Calculated properties

Crystal & Space group & Case & Theory & Result & experiment \\
\hline
orthorhombic Mn6Co5In & Cmmm & - & DFT (r2SCAN) & minimum site-exchange energy of two unlike atoms -0.18 eV & - \\
orthorhombic Y3Ni2Al9 & Immm & (123) surface plane, spin-unpolarized & DFT (r2SCAN) & surface formation energy 1.4 J/m2 & - \\
tetragonal Ca5Pd2Bi & I4/mcm & - & DFT (r2SCAN) & calculated band gap 0.0 eV & - \\
orthorhombic Hf3AlN & Cmcm & - & DFT (r2SCAN) & ρ 11.52 g/cc; energy above the convex hull of competing phases -35 meV/atom; crystal binding energy relative to isolated atoms 6.55 eV per atom; electronic DOS g(EF) 0.46 per eV per atom & Hf3AlN (phase not stated): density 11.2 g/cm³ (ceramic) \\